Calculated properties

orthorhombic ruthenium tetraboride (RuB4) [Pnnm, No. 58], at 4 GPa
functional: PBE
maximum first-shell bond length around ruthenium: 2.346 Å
relative change in volume ΔV/V_0: -1.517 %

monoclinic Sn4GeSi7 [Cm, No. 8]
functional: LDA
remark: doubtful: it includes the strain energy of another functional's geometry
heat of formation: 0.2 eV per atom

trigonal Sn2S3Se [P3m1, No. 156]
functional: PBE+D3(BJ)
volume: 23 Å3/atom

tetragonal TiHfCN [P4/mmm, No. 123], +1.5% biaxial strain in the (001) plane
functional: PBE
N(E) within ~0.2 eV of E_F: 0.299 states/eV per atom
average v_F: 6.586 10⁵ m/s
energy relative to the unstrained structure: 9.256 meV per atom
mean in-plane stress (negative in compression): 8.751 GPa